When a Se-on-Zn antisite in zinc-blende ZnSe (net spin moment: 1 μB for charge +1, 0 μB for charge 0) is calculated with DD-r2SCAN, the mass-weighted displacement ΔQ between charge states +1 and 0 is 4.11 amu^½ Å and the largest atom displacement on changing charge state, +1/0 is 0.34 Å.
When the reaction CH3C(CH2)CH2* → tmm* + H* on Al-terminated Ni2Al3(10-11) (tmm: trimethylenemethane) is calculated with harmonic transition-state theory on r2SCAN+rVV10//rev-vdW-DF2 (remark: the same calculation in rev-vdW-DF2 missed its lab check on barriers), the log10(k$_{f}$/s⁻¹) at 200 °C is 4.5, the log10(k$_{f}$/s⁻¹) at 300 °C is 6.0, the log10(k$_{f}$/s⁻¹) at 400 °C is 7.1 and the 300 °C reverse rate constant per site at unit coverages, log10(k/s⁻¹) is -0.5.
We ran B3LYP-D4/C-PCM on SiF$_{3}$-N(CH$_{3}$)$_{2}$ dissolved in water (initial state, bond at the dash not yet attacked) and found that its distance between the central Si and the leaving N is 1.660 Å.
We ran r2SCAN+rVV10//rev-vdW-DF2 on H transfer to the surface (SiH$_{3}$Cl* → SiH$_{2}$Cl* + H*) on the Si-terminated TaSi$_{2}$(10$\bar{1}$2) slab with a preadsorbed I layer of 6.5 atoms nm⁻² (1.53 nm² surface supercell) (remark: the same calculation in rev-vdW-DF2 missed its lab check on clean surfaces' barriers; the barrier may be far too high, as the path may not begin at the reactant's lowest pose; the surface itself rearranges; the layer rearranges into a higher form than its reference, and a lower one may exist; the search may have missed a lower arrangement of the layer; getting through the layer probably has a higher barrier; the top lies below the separated reactants or products) and found that its TS energy vs. gas-phase reactant is 0.62 eV.
When Re-doped Σ5 (310)[001] symmetric tilt grain boundary of bcc W (areal solute density 1/0.79 nm⁻²) is calculated with DFT-PBEsol (remark: the same calculation in r2SCAN missed its lab check), the E$_{seg}$ at the most favorable segregation site, relative to a substitutional site in bulk W (negative if bound) is -0.39 eV.
When the band of the rock of CH3 bonded to N (mixed with the antisymmetric N-C stretch of CH3 bonded to N; the 4th highest in wavenumber of 4 such; one mode per cell) at the reacting site after the step SiMe3(NMe2) → SiMe3* + NMe2* on clean Cu(110) (1.1 nm² supercell) is calculated with r2SCAN+rVV10 (remark: such values missed their lab check in r2SCAN+rVV10; the product may have lower forms), the ν̃_harm is 1040 cm⁻¹ and the harmonic wavenumber ν̃ of the deuterated analogue (D instead of H) is 815 cm⁻¹.
When the reaction Ti(CH3CH(CH3)O)4(g) → Ti(s) + 4 C2H2(g) + 4 CO(g) + 10 H2(g) is calculated with rev-vdW-DF2 (remark: this method missed its lab check, putting depositions too far uphill), the reaction energy (electronic) is 24.78 eV, the Gibbs free energy of reaction at 200 °C and 1 bar partial pressure of each gas is 10.69 eV, the Gibbs free energy of reaction at 300 °C and 1 bar partial pressure of each gas is 8.33 eV and the Gibbs free energy of reaction at 400 °C and 1 bar partial pressure of each gas is 5.95 eV.
We ran r2SCAN on HSE06 geometries on La on Zr's site next to a vacancy of O in monoclinic ZrO2 [P21/c] (charge 0, spin 1/2, on the O site with 3 Zr at a mean 2.09 Å, about C1 symmetry, nucleus: Zr with 6 O at 2.03 to 2.28 Å, with the most spin) (remark: hardly checked against measurements for such a metal; much of the isotropic part may be the PAW potential's error; the isotropic part is numerically unsure by about 3 MHz; the orbital term is left out, and may be large; the isotropic part lacks core polarization; in a test radical the isotropic part was over 25% off the all-electron value) and found that its a$_{iso}$(⁹¹Zr) is -55.2 MHz.
We ran PBEsol ΔSCF on HSE06 geometries on a Ga atom (bonded to 3 O at 1.87 to 1.91 Å and 1 N at 1.90 Å; bonded to the added N; 2.6 Å into the amorphous InGaZn4O7 from the interface) at an O vacancy with added N (charge -1; 0.9 Å into the amorphous InGaZn4O7 from the interface) in a stack of bilayer of a-Al$_{2}$O$_{3}$ on top of a-InGaZn$_{4}$O$_{7}$ (remark: atoms' shifts narrowly missed their lab check; one small model of the interface) and found that its Ga 2p chemical shift from the average binding energy in the bulk-like region of the amorphous InGaZn$_{4}$O$_{7}$ in the absence of the defect is -0.47 eV, its Ga 2p initial-state shift with respect to the average binding energy in the interior of the amorphous InGaZn$_{4}$O$_{7}$ without the defect is -0.36 eV and its Ga 2p final-state shift, referenced to the mean peak position in the interior of the pristine amorphous InGaZn$_{4}$O$_{7}$ is -0.11 eV.
We ran DFT-r2SCAN on the complex formed by an Y substitutional on Zr and a N substitutional on O in HfZrO$_{4}$ (hafnium zirconate) [Pc] (polar orthorhombic, layer-by-layer Hf/Zr ordering on (001), defect charge 0, O site (nearest neighbors: 2 Hf at 2.04–2.13 Å, 1 Zr at 2.17 Å)) and found that its net Bader charge of one hafnium atom located 2.8 Å from the centre of the defect is 2.61 e, its net Bader charge of one zirconium atom located 3.1 Å from the centre of the defect is 2.65 e, its net Bader charge of one oxygen atom located 3.1 Å from the centre of the defect is -1.36 e, its net Bader charge of one oxygen atom located 3.3 Å from the centre of the defect is -1.33 e, its net Bader charge of one oxygen atom located 3.5 Å from the centre of the defect is -1.34 e and its net Bader charge of one oxygen atom located 3.8 Å from the centre of the defect is -1.32 e.
We ran ωB97M-V/SMD//B3LYP-D4 with no outer waters on the [Ce(C$_{2}$H$_{3}$O$_{3}$)(H$_{2}$O)$_{7}$]2+ cation in aqueous media (dodecahedral, doublet, ligand bound by 1 carboxyl O, protonated at alcohol O; ligand, in any protonation state: glycolate) and found that its Wiberg bond index (WBI) for Ce–O(carboxyl) is 0.43, its WBI_min(Ce–OH2) is 0.29 and its maximum cerium–water bond order (Wiberg) is 0.32.
When the complex formed by a Zn substitutional on Ga and a Zn substitutional on Ga in 3C-gallium monophosphide (charge -1, spin 1/2, about C2v symmetry, nucleus: Ga with 4 P at 2.34 to 2.37 Å, 4.5 Å from the atom with the most spin, mean of 4 alike) is calculated with DD-PBE0 on HSE06 geometries (remark: probably depends on the cell's size; the isotropic part lacks core polarization), the isotropic hyperfine parameter a(⁶⁹Ga) is -15.5 MHz and the Ga-69 dipolar hyperfine constant A$_{dip}$ (A∥ = A$_{iso}$ + 2A_dip) is -0.49 MHz.